Computed values

Compound  Case  Theory  Remark  Result
Σ19 (331)[1-10] symmetric tilt grain boundary in fcc Ir  uniaxial strain normal to the GB at 0 K (transverse lattice clamped), 28-site supercell, 2.7 Å minimum lateral extent, 13 Å between boundaries, 450 eV cutoff, strain measured from the clean bicrystal  r2SCAN meta-GGA  not fully relaxed  radius of the largest cavity at a strain of 15%, from its centre to the nearest nucleus 2.5 Å; maximum transverse slip between neighbouring atoms at 15% strain 0.8 Å
hcp Ti, (11-21)[1-100] symmetric tilt GB  uniaxial strain normal to the GB at 0 K (transverse lattice clamped), 36-site supercell, 5.1 Å minimum lateral extent, 13 Å between boundaries, 520 eV cutoff, strain measured from the clean bicrystal  r2SCAN meta-GGA  a lower structure of the boundary may exist; the cell's two boundaries interact; not fully relaxed  radius of the largest cavity at a strain of 36%, from its centre to the nearest nucleus 3.4 Å; maximum transverse slip between neighbouring atoms at 36% strain 1.5 Å